Calculated properties

| crystal | space group | functional | formation enthalpy [eV atom⁻¹] |
|---|---|---|---|
| In4GaP5 | R3m | PET-OMat-S (machine-learned potential) | -0.25 |
| GdGe2Y | Amm2 | r2SCAN meta-GGA | -0.95 |